Within RPBE//rev-vdW-DF2, a layer of atomically adsorbed carbon on the (110) face of tetragonal MoSi₂ terminated by molybdenum and silicon (lateral cell area: 1.25 nm²) (remark: not checked against measurements) is found to have an E_f per adsorbate at 0.8 nm⁻² (average, referenced to CH₄(g) and H₂(g)) of 1.77 eV, an E_f per adsorbate at 2.4 nm⁻² (average, referenced to CH₄(g) and H₂(g)) of 1.86 eV and an E_f per adsorbate at 4.0 nm⁻² (average, referenced to CH₄(g) and H₂(g)) of 2.17 eV. Within r²SCAN+rVV10, CoCp(CO)2 adsorbed on bare Ir(111) (coverage 0.98 per nm², intact) (remark: this method missed its lab check; partly dissociated, with a bond stretched by over 18%; at best metastable, as a reacted form is lower in r2SCAN+rVV10) is found to have an adsorption energy, defined as E(adsorbate/surface) − E(surface) − E(free adsorbate) of -2.91 eV. Within RPBE//rev-vdW-DF2, the (101̄0) face of hexagonal niobium disilicide (NbSi₂) (No. 181) (outer planes as cut: Nb2/Si/Si2/Nb at depths of 0.0/0.8/1.4/2.1 Å) (remark: not checked against measurements) is found to have a work function of 3.4 eV. As measured, NbSi2 (P6222) has a work function of 4.19 eV (298 K). EtSH adsorbed on hydroxylated monoclinic HfO2(-111), with 2.3 terminal OH, 2.3 bridging OH and 2.3 H2O per nm² (undissociated, 0.76 molecules/nm²) was studied in ωB97M-V//r²SCAN+rVV10 (remark: not checked against measurements), where its adsorption energy, defined as E(adsorbate/surface) − E(surface) − E(free adsorbate) equals -0.96 eV. The reaction Si-Si + NH3 → Si-NH2 + H-Si of one molecule with one Si-Si bond in Si₄₄O₆₆ model of amorphous SiOₓ with x = 1.5 (scission of a representative 2.29 Å Si–Si bond, attacked end attached to 2 O and 2 Si, leaving end to 1 O and 3 Si at 101°, 104° and 110° relative to the scissile bond) was studied in r²SCAN+rVV10 (remark: this method missed its lab check on reaction energies; the glass is a bond-switching model), where its energy of reaction from the separated gas molecule and glass, negative when energetically favored equals 0.60 eV. Within harmonic transition-state theory on optB88-vdW//rev-vdW-DF2, the reaction AlH3(N(CH3)3)* → AlH2(N(CH3)3)* + H* on Al-terminated θ-CuAl2(001) precovered with 1.1 dmap per nm² (1.83 nm² cell, dmap: 1-dimethylamino-2-propoxide) (remark: the same calculation in rev-vdW-DF2 missed its lab check on clean surfaces' barriers; the surface itself rearranges; may be too fast, as any rise to the separated fragments isn't counted) is found to have a 200 °C forward rate constant, log10(k/s⁻¹) of 8.8, a 300 °C forward rate constant, log10(k/s⁻¹) of 9.7, a 400 °C forward rate constant, log10(k/s⁻¹) of 10.3 and a log10 of the reactive sticking probability at 300 °C, assuming no blocking by the layer of 0.0. Within hybrid DFT (HSE06), Cu diffusing interstitially in fluorite calcium difluoride (path: the lowest for long-range travel, charge +1) (remark: not checked against measurements) is found to have a migration barrier E_m of 1.39 eV, a ΔV_m (> 0 if the migration barrier rises under compression) of 15.2 Å3, a dE_m/dε for in-plane biaxial strain, (001) plane (ε > 0 in tension, min. over orientations) of -126 meV/%, a dE_m/dε for in-plane biaxial strain, (001) plane (ε > 0 in tension, max. over orientations) of -99 meV/%, a min. dE_m/dε over orientations (uniaxial stress ∥ [110], tensile ε > 0) of -117 meV/% and a maximum strain derivative of the migration barrier over orientations, uniaxial stress along [110] (tensile strain positive) of 66 meV/%. Within r²SCAN molecular dynamics, one impact of a neutral 50 eV Ar atom on Si(100)-(2×1):Cl with one Cl per dimer Si atom (incident at 75° from the normal, on a line that passes 0.97 Å from Cl 1.9 Å above the top and 0.70 Å from Cl 1.9 Å above the top, slab at 0 K, depths below the host's highest atom, negative above it) (remark: one trajectory, not a mean) is found to have a projectile kinetic energy at 118.4 fs of 44.45 eV. the silyl-transfer reaction Al(CH₃)₃ + SiH₄ → Al(SiH₃)(CH₃)₂ + CH₄ in the gas phase was studied in PBE0-D3(BJ)//ωB97X-D3(BJ) (remark: not checked against measurements), where its enthalpy of reaction at 298 K equals -13.1 kJ mol⁻¹. tetragonal In₃Rh (No. 136) (r²SCAN geometry) was studied in LAK, where its mean Fermi velocity v_F equals 5.73 ×10⁵ m/s. Within r²SCAN+rVV10, MoO2Br2 adsorbed on a full inhibitor layer of acetic acid (bound by AcOH + OH* → C2H3O2* + H2O; 3.4 per nm²) on amorphous SiO2 with 4.1 OH per nm² (1.45 nm² cell) (remark: not checked against measurements; one patch of a glass that a learned potential made; the slab has a lower form) is found to have an E_ads of the molecule (negative = bound) of -0.89 eV. Pt incorporated on the Mg sublattice (PtMg) in periclase (magnesium monoxide) was studied in hybrid DFT (HSE06) (remark: spin-orbit coupling matters here, and is left out; less sure for a partly filled d or f shell; the host's gap may be too narrow), where its charge-state transition level (-/2-) referenced to the VBM equals 5.53 eV and its charge-state transition level (-/2-) under the CBM equals 1.00 eV. Within rev-vdW-DF2//r²SCAN+rVV10, the reaction La(CH3)2* + F* + CH4(g) → La(CH3)3* + HF(g) at a top La atom (originally bonded to 9 F) on LaF3(0001) (1.33 nm² cell) (remark: not checked against measurements) is found to have a reaction energy for uptake of the ligand of 3.38 eV. A C atom (in C10H10Hf; bonded to H, 2 C and Hf, and to W of the surface) of reacted HfCp2Me2 (split into C10H10Hf (on W) and 2 × CH3 (on W)) on adsorbate-free W(110) (adsorption density 0.88 nm⁻²) was studied in PBEsol ΔSCF on r²SCAN+rVV10 geometries (remark: its lab check passed, but had no case like this; other products may be lower), where its binding energy E_b of the carbon 1s level with respect to the Fermi energy after calibration to one experimental line equals 284.71 eV. the gas-phase reaction InHBr2 → InBr2 + H was studied in a collision-limit estimate on CCSD(T)//PBE0-D3(BJ) (remark: not checked against measurements), where its log10 k_∞ (s⁻¹), upper bound, 200 °C equals -14.0, its log10 k_∞ (s⁻¹), upper bound, 300 °C equals -8.7 and its log10 k_∞ (s⁻¹), upper bound, 400 °C equals -4.9. The reaction O-H* + Mo(NtBu)2(NMe2)2 → O-Mo(NtBu)(NHtBu)(NMe2)2* (Mo(NtBu)2(NMe2)2 = bis(tert-butylimido)bis(dimethylamido)molybdenum) on amorphous Al₂O₃ film surface with an areal OH density of 7.2/nm² (2.22 nm² supercell, gas pressure 10 Pa) was studied in transition-state theory on ωB97M-V//r²SCAN+rVV10 (remark: r2SCAN+rVV10 missed its lab check on sticking probabilities; a lower path may exist; a proton moves first, over the path's highest saddle; includes a surface proton's move; one patch of a glass that a learned potential made; the slab has a lower form), where its base-10 logarithm of the unimolecular rate constant from the adsorbed state in s⁻¹ at 250 °C equals 12.7.